DFT results

[DFT-r2SCAN] Cu9Al27As17PSe18 in No. 25, (1 1 1) surface (remark: may be polar): surface energy = 0.87 J/m^2
[DFT-r2SCAN] Mg3ZnGa8Sn4N16 in I-4m2, (114) surface: surface energy = 1.88 J/m^2
[r2SCAN+rVV10] tetraphosphorus hexaoxide (P4O6) in No. 11, (0 2 1) surface: surface energy = 0.15 J/m^2
[DFT-r2SCAN] Zr4Ir2N in No. 227, (1 0 0) surface: surface energy = 2.16 J/m^2
[r2SCAN+D4] AgTa2F12 in P-1, (100) surface: surface energy = 0.17 J/m^2
[DFT-r2SCAN] Ti6Co7Ga16 in No. 139, (1 0 1) surface: surface energy = 1.60 J/m^2
[DFT-r2SCAN] La3Ni3Zn in Cmcm, (041) surface, no spin: surface energy = 0.95 J/m^2
[r2SCAN+rVV10] orthorhombic zinc germanium dinitride in No. 33, (2 1 0) surface (remark: may be polar): surface energy = 2.20 J/m^2
[DFT-r2SCAN] ordered Ag2Mg0.125Cd0.875SiS4 in No. 8, (3 1 -1) surface (remark: perhaps lowered by a distortion): surface energy = 0.49 J/m^2
[DFT-r2SCAN] cadmium(II) sulfide (CdS) in No. 186, (11-22) surface: surface energy = 0.54 J/m^2
[DFT-r2SCAN] luzonite-type In0.25Ga0.75P, (1 1 0) surface: surface energy = 0.83 J/m^2
[DFT-r2SCAN] Ni5B2 in No. 15, (3 1 0) surface, spin-unpolarized: surface energy = 2.54 J/m^2
[DFT-r2SCAN] Pr3Si2 in No. 127, (2 1 0) surface: surface energy = 1.12 J/m^2
[DFT (LDA)] ilmenite-type sodium niobium oxide, (10-17) surface: surface energy = 0.62 J/m^2
[DFT-r2SCAN] Ag2In2GeSe6 in No. 9, (1 1 -1) surface: surface energy = 0.30 J/m^2
[DFT-r2SCAN] Mo2Si in No. 140, (3 3 2) surface: surface energy = 2.55 J/m^2
[DFT-r2SCAN] Fe5SiB2 in No. 140, (1 0 5) surface: surface energy = 2.53 J/m^2
[r2SCAN+rVV10] ordered Mg0.75Hg0.25S in No. 121, (1 1 0) surface: surface energy = 0.67 J/m^2
[r2SCAN+rVV10] chalcopyrite-type zinc tin antimonide, (0 0 1) surface: surface energy = 0.74 J/m^2
[r2SCAN+rVV10] zirconium diphosphide (ZrP2) in No. 62, (1 1 1) surface: surface energy = 1.45 J/m^2
[DFT-r2SCAN] Sc2O3 in R-3c, (01-12) surface: surface energy = 1.35 J/m^2
[r2SCAN+rVV10] NaCuHf2Se5 in No. 63, (0 1 0) surface: surface energy = 0.29 J/m^2
[DFT-r2SCAN] hexagonal C40 titanium disilicide, (21-30) surface: surface energy = 1.92 J/m^2
[DFT-r2SCAN] CaAl2Si2-type BaCd2As2 in No. 164, (10-11) surface: surface energy = 0.40 J/m^2